Calculated properties

With PBEsol ΔSCF on r²SCAN+rVV10 geometries, we obtain for a surface Ir atom (bonded to H and 9 Ir, and to Si of the adsorbate; 0.2 Å above the adsorbate-free surface's top heavy atom; one of 3 alike) beside reacted SiH3(NMe2) (split into C2H6NSi (on Ir) and 3 × H (on Ir)) on bare Ir(111) (coverage 0.98 per nm²) (remark: its lab check passed, but had no case like this; other products may be lower) an Ir 4f7/2 binding energy (referenced to the Fermi level, calibrated to one measured line) of 60.73 eV and a XPS chemical shift of Ir 4f7/2 from the substrate component of -0.08 eV.